K2CeMgSe4 (P2/m, #10) / r2SCAN+rVV10 / mean Bader atomic volume of potassium 21.3 Å³ / mean Bader atomic volume of cerium 19.4 Å³ / mean Bader atomic volume of magnesium 6.5 Å³ / mean Bader atomic volume of selenium 38.6 Å³
YCoSn3 (Cmmm, #65) / r²SCAN / mean Bader atomic volume of yttrium 17.6 Å³ / mean Bader atomic volume of cobalt 16.7 Å³ / mean Bader atomic volume of tin 27.0 Å³